{"compound": "amorphous InGaZnO4", "system": "In atom (bonded to 6 O; 3.35 Å from the defect) at an O vacancy holding one H (charge -1; as H on metal; the missing O was bonded to 2 In, 1 Ga and 1 Zn; nearest metals Zn at 1.6 Å, Ga at 2.2 Å, In at 2.4 Å, Ga at 3.1 Å and In at 3.3 Å)", "method": "LAK on r2SCAN geometries", "remark": "such values missed their lab check, which had only other elements; a learned potential made the glass; metals trap two of the electrons, and in HSE06 such forms are almost never as stable as charge +1", "C_Q(¹¹⁵In) [MHz]": -230}